According to PBEsol ΔSCF on r2SCAN geometries, a B–F defect pair (B_Si–F_O) in hafnon (hafnium silicate) (charge 0, atom: Hf with 7 O at 2.09 to 2.30 Å and 1 F at 2.21 Å, 2.2 Å from the defect) (remark: such values missed their lab check, which had only other elements; the frozen core may make Hf's shifts 10 to 20% too large) has a ΔBE(Hf 4f) vs. defect-free bulk of 0.20 eV. At the r2SCAN ΔSCF level, a Hf–O defect pair (Hf_Al–O_i) in α-alumina (R-3c, no. 167) (charge -1, atom: Hf with 7 O at 1.98 to 2.23 Å, part of the defect) (remark: such values missed their lab check, which had only other elements; the frozen core may make Hf's shifts 10 to 20% too large) shows a Hf 4f BE shift referenced to the hafnium-on-aluminum defect with charge +1 of -1.71 eV, an initial-state Hf 4f binding-energy shift with respect to the Hf_Al defect with charge +1 of -1.60 eV and a Hf 4f XPS shift due to final-state effects (referenced to hafnium substituting for aluminum in the +1 charge state) of -0.11 eV. According to r2SCAN ΔSCF, a Hf atom (bonded to 4 O at 2.04 to 2.17 Å, 1 C at 2.07 Å and 1 N at 2.32 Å; bonded to the added C; 2.3 Å into the monoclinic HfO2(010) from the electrode's outer plane) at interstitial C (2.1 Å into the monoclinic HfO2(010) from the electrode's outer plane) in a stack of metal-insulator-metal stack of monoclinic (010) HfO2 with (001) TiN electrodes (remark: atoms' shifts narrowly missed their lab check; one small model of the interface; the stack has a lower, rebuilt form; includes a wider rearrangement of the stack; atoms move off their sites; without the defect, a final state screened by an electron from the metal, up to 1 eV under the poorly screened one; the frozen core made Hf's shifts 21% too large in test molecules) has a Hf 4f core-level shift (CLS) referenced to the same atom in the defect-free cell of -0.40 eV. According to HSE06 ΔSCF, a Hf atom (bonded to 6 O at 1.97 to 2.53 Å; 1.9 Å from the defect's centre; 1.1 Å into the amorphous HfO2 from the SiO2/HfO2 interface nearest the channel's upper face) at an O vacancy (charge 0; 0.9 Å into the amorphous HfO2 from the SiO2/HfO2 interface nearest the channel's upper face) in a stack of HfO2-on-SiO2 dielectric stack on the (110) surface of silicon (remark: atoms' shifts narrowly missed their lab check; one small model of the interface; a final state kept from drawing electrons into an empty level; the frozen core made Hf's shifts 21% too large in test molecules) has a Hf 4f binding energy shift relative to the average inside the defect-free amorphous HfO2 of -0.50 eV. At the PBEsol ΔSCF on HSE06 geometries level, a Hf atom (bonded to 5 O at 1.98 to 2.34 Å and 1 H at 1.99 Å; bonded to the added H; 1.3 Å into the orthorhombic Hf0.5Zr0.5O2 from the interface) at an O vacancy with added 2 H (charge -2; 0.1 Å into the amorphous SiO2 from the interface) in a stack of orthorhombic-phase (100) Hf0.5Zr0.5O2 on top of a-SiO2 (remark: atoms' shifts narrowly missed their lab check; one small model of the interface; the alloy is an ordered stand-in; the frozen core made Hf's shifts 21% too large in test molecules) shows a Hf 4f core-level shift vs. the average line in pristine orthorhombic Hf0.5Zr0.5O2 of -1.20 eV, an initial-state part of the Hf 4f shift relative to the mean line inside the orthorhombic Hf0.5Zr0.5O2 without the defect of -0.99 eV and a Hf 4f ΔBE, final-state part (ref. mean line inside defect-free o-Hf0.5Zr0.5O2) of -0.21 eV. According to r2SCAN ΔSCF on HSE06 geometries, a Hf atom (bonded to 6 O at 1.99 to 2.23 Å; 5.5 Å from the defect's centre; 1.0 Å into the amorphous HfO2 from the interface) at a Ga vacancy with added 2 H (charge -1; 4.0 Å into the amorphous InGaZnO4 from the interface) in a stack of bilayer of a-HfO2 on top of a-InGaZnO4 (remark: atoms' shifts narrowly missed their lab check; one small model of the interface; includes a wider rearrangement of the stack; the passivant doesn't stay bonded at the defect; the frozen core made Hf's shifts 21% too large in test molecules) has a Hf 4f binding energy shift relative to the average inside the defect-free amorphous HfO2 of -0.32 eV. At the r2SCAN ΔSCF on HSE06 geometries level, a Hf atom (bonded to 6 O at 2.00 to 2.31 Å and 1 F at 2.66 Å; bonded to the added F; 3.1 Å into the amorphous HfO2 from the interface) at an O vacancy with added F (charge +1; 0.5 Å into the amorphous HfO2 from the interface) in a stack of HfO2 layer on the (001) surface of silicon (remark: atoms' shifts narrowly missed their lab check; one small model of the interface; a final state kept from drawing electrons into an empty level; the frozen core made Hf's shifts 21% too large in test molecules) shows a Hf 4f core-level shift (CLS) referenced to the same atom in the defect-free cell of 0.12 eV. At the HSE06 ΔSCF on r2SCAN geometries level, a N–Nb defect pair (N_O–Nb_Hf) in monoclinic hafnium oxide (charge 0, on the O site with 4 Hf at 2.14 to 2.25 Å, atom: Hf with 6 O at 2.04 to 2.25 Å and 1 N at 2.19 Å, 2.2 Å from the defect) (remark: such values missed their lab check, which had only other elements; the frozen core may make Hf's shifts 10 to 20% too large) shows a ΔBE(Hf 4f) vs. defect-free bulk of -0.30 eV. According to PBEsol ΔSCF on HSE06 geometries, a Hf atom (bonded to 5 O at 1.90 to 2.23 Å and 1 Ga at 2.96 Å; 1.9 Å from the defect's centre; 1.9 Å into the amorphous HfO2 from the interface at the Ga face (0001) of GaN) at an O vacancy (charge 0; 2.5 Å into the amorphous HfO2 from the interface at the Ga face (0001) of GaN) in a stack of HfO2/GaN(0001) interface (remark: atoms' shifts narrowly missed their lab check; one small model of the interface; atoms move off their sites; the frozen core made Hf's shifts 21% too large in test molecules) has a Hf 4f core-level shift (CLS) referenced to the same atom in the defect-free cell of -0.23 eV, an initial-state contribution to the Hf 4f core-level shift relative to the same atom without the defect of -0.04 eV and a core-hole screening contribution to the Hf 4f shift with respect to the same atom in the absence of the defect of -0.19 eV. According to PBEsol ΔSCF on r2SCAN geometries, a Hf atom (bonded to 4 O at 1.96 to 2.34 Å, 1 Al at 3.05 Å and 1 La at 3.33 Å; bonded to the added La; 2.8 Å into the monoclinic HfO2(001) from the electrode's outer plane) at La on Ti's site (0.5 Å outside the electrode's outer plane) in a stack of Ti3AlC(001)/m-HfO2(001)/Ti3AlC(001) MIM structure (remark: atoms' shifts narrowly missed their lab check; one small model of the interface; atoms move off their sites; the stack's own moments are left out; without the defect, a final state screened by an electron from the metal, up to 1 eV under the poorly screened one; a final state screened by an electron from the metal, up to 1 eV under the poorly screened one; the frozen core made Hf's shifts 21% too large in test molecules) has a Hf 4f core-level shift (CLS) referenced to the same atom in the defect-free cell of -0.24 eV, an initial-state contribution to the Hf 4f core-level shift relative to the same atom without the defect of -0.06 eV and a core-hole screening contribution to the Hf 4f shift with respect to the same atom in the absence of the defect of -0.18 eV. According to r2SCAN ΔSCF on HSE06+D3(BJ) geometries, a Hf atom (bonded to 7 O at 2.01 to 2.73 Å; 2.5 Å from the defect's centre; 5.3 Å into the amorphous HfO2 from the interface) at an O vacancy (charge +2; 5.1 Å into the amorphous HfO2 from the interface) in a stack of amorphous HfO2 on monolayer MoS2 (remark: atoms' shifts narrowly missed their lab check; one small model of the interface; includes a wider rearrangement of the stack; the frozen core made Hf's shifts 21% too large in test molecules) has a Hf 4f binding energy shift relative to the average inside the defect-free amorphous HfO2 of 0.54 eV. According to LAK ΔSCF on r2SCAN geometries, a Hf atom (bonded to 6 O at 2.06 to 2.36 Å and 1 N at 2.51 Å; 2.6 Å from the defect's centre; 2.9 Å into the amorphous HfO2 from the electrode's outer plane) at H on O's site (1.9 Å into the amorphous HfO2 from the electrode's outer plane) in a stack of amorphous HfO2 capacitor with TaN(001) electrodes and 4.8 excess O atoms per nm² (remark: atoms' shifts narrowly missed their lab check; one small model of the interface; the stack has a lower, rebuilt form; includes a wider rearrangement of the stack; atoms move off their sites; without the defect, a final state screened by an electron from the metal, up to 1 eV under the poorly screened one; the frozen core made Hf's shifts 21% too large in test molecules) has a Hf 4f core-level shift (CLS) referenced to the same atom in the defect-free cell of 0.15 eV.